ordered Mg0.5Zn1.5SnO4 (No. 44), neutral Zn vacancy (V_Zn) (6-fold site), 28 atoms per supercell | GGA-PBEsol (remark: doubtful: the moment doesn't fit the electron count, so bands are partly filled on this k-mesh) | total spin magnetic moment of the cell: 1.5 μB | maximum local spin moment: 0.292 μB
In2Te (C2/m), (100) surface, 12.5 Å film | GGA-PBEsol | density of states within about 0.2 eV of the Fermi energy: 0.256 states/eV per atom
Ca5Mg (P-6m2), neutral Mg-on-Ca antisite (site 2 of 3), 24-atom cell, Mg-rich | r2SCAN+D3(BJ) | E_form: -0.05 eV
A15 V3Sn, Ti replacing vanadium (Ti_V), 1-in-24 replacement | HSE | substitutional energy: 0.03 eV
(100) CeAu4Zn2 surface (No. 139), slab thickness = 10.4 Å | GGA-PBEsol | E_vac − EF: 4.59 eV
Ga3As2Sb (Cmc21), (110) surface, 4.0 Å film | DFT-LDA | computed direct band gap: 1.749 eV
Cd2HgAsI3 (No. 6), Cu replacing Cd (Cu_Cd) (site 2 of 2), 1-in-8 replacement | HSE | computed largest gap near EF: 1.110 eV | computed occupied-unoccupied gap: 0.000 eV
(101) BaAl2Te4 surface (No. 125), slab thickness = 7.8 Å | r²SCAN | surface energy per unit area: 0.47 J/m²
CrTi2ZrN4 (No. 139), neutral Cr vacancy (V_Cr), 32 atoms per supercell | PBEsol+DMFT | largest paramagnetic-state d-shell local moment at long times: 2.849 μB | largest instantaneous d-shell magnetic moment: 3.131 μB
Zr5Te4 (No. 87), Ca replacing Zr (Ca_Zr) (12-fold site), 1-in-15 replacement | GGA-PBEsol | density of states within about 0.4 eV of the Fermi energy: 0.696 states/eV per atom
(101) Hf5NbFe4 surface (No. 123), slab thickness = 12.2 Å | GGA-PBEsol | average nearest-neighbor distance: 2.613 Å | film thickness (nucleus to nucleus): 11.47 Å | minimum atomic pair distance r_min: 2.436 Å
CoPtCu2 (No. 99), Ir replacing Pt (Ir_Pt), 1-in-8 replacement | MS-B86bl (remark: doubtful: it includes the strain energy of another functional's geometry) | substitutional energy: 0.70 eV
Pb3O4 (P42/mbc), Ir substituting for Pb (6-fold site), 1 in 12 | HSE | substitutional energy: 0.23 eV
Au2Zn2In (No. 127), neutral Au antisite on the In site (Au_In), 30-atom supercell, elemental reference states | DFT-LDA (remark: doubtful: it includes the strain energy of another functional's geometry) | E_form: 0.31 eV
SnGePb3Si3 (Cm) | PET-OMAD-S (machine-learned potential) | formation energy from the elements: 0.32 eV atom⁻¹
(100) AlB2N2P surface (No. 119), slab thickness = 4.5 Å | PET-OMat-S (machine-learned potential) | surface energy per unit area: 1.57 J/m²
(100) Sr2Pd2Bi3 surface (No. 12), slab thickness = 5.3 Å | HSE | density of states within about 0.2 eV of the Fermi energy: 0.197 states/eV per atom
MnGaSn, (001)-cut slab, ~12 Å thick | DFT-LDA | density of states within about 0.2 eV of the Fermi energy: 0.903 states/eV per atom | spin polarization near the Fermi level: -9.56 % | maximum local spin moment: 2.038 μB
InAl5P2As4 (No. 1), neutral Al antisite on the As site (Al_As) (site 1 of 4), 24 atoms per supercell | HSE (remark: doubtful: the moment doesn't fit the electron count, so bands are partly filled on this k-mesh) | computed largest gap near EF: 0.519 eV | computed occupied-unoccupied gap: 0.000 eV | total spin magnetic moment of the cell: 1.25 μB | maximum local spin moment: 0.231 μB
(100) BiInSe3 surface (No. 62), slab thickness = 9.8 Å | HISS | CBM depth below vacuum: 5.12 eV
BeHg3Te2S2 (No. 38) | PET-OMat-S (machine-learned potential) | V/N: 28.0 A^3/atom
Sc4Pt2AgCu (No. 166), neutral Cu vacancy (V_Cu), 32-atom supercell, elemental reference states | r²SCAN | E_form: 0.53 eV
MgCN2 (R-3m), Co substituting for Mg, 1 in 16 | HSE | computed largest gap near EF: 4.050 eV
(11-20) Ba2AgAuAs2 surface (No. 187), slab thickness = 6.8 Å | GGA-PBEsol | E_vac − EF: 3.62 eV
ordered MoS1.5Se0.5 (No. 26), 2D sheet, thickness of 4 layers | vdW-DF3-opt2 | computed direct band gap: 0.634 eV
RhPt2CuAl8 (No. 89) | r²SCAN | density of states within about 0.4 eV of the Fermi energy: 0.387 states/eV per atom
CrPd3Cu3 (No. 176) | PET-OMat-S (machine-learned potential) (remark: not the ground state; without LO-TO splitting) | highest optical phonon frequency at Γ: 226 cm⁻¹
(010) Ba3Cu2O5 surface (No. 71), slab thickness = 8.1 Å | GGA-PBEsol | computed band gap: 0.00 eV
ordered TiNiCuIn0.5Al0.5 (No. 115), Ta replacing Ti (Ta_Ti) (14-fold site), 1-in-8 replacement | GGA-PBEsol | substitutional energy: 0.74 eV
YIr2GaSi (No. 129), Lu replacing Y (Lu_Y), 1-in-8 replacement | PET-MAD-S 1.6 (machine-learned potential) | substitutional energy: 0.28 eV
MgSnC2O6 (R-3), neutral O vacancy, 40-atom cell, from the pure elements | r²SCAN | E_form: 4.67 eV
(10-10) MgYTl surface (No. 189), slab thickness = 12.9 Å | r²SCAN | average nearest-neighbor distance: 3.006 Å | film thickness (nucleus to nucleus): 11.77 Å | minimum atomic pair distance r_min: 2.911 Å